Simulation summary

r²SCAN run on Al₃RuY₃Ge₂ [P6̄2m, no. 189] finished: interband ε_2 at 3 eV = 20, interband ε_2 at 5 eV = 9.9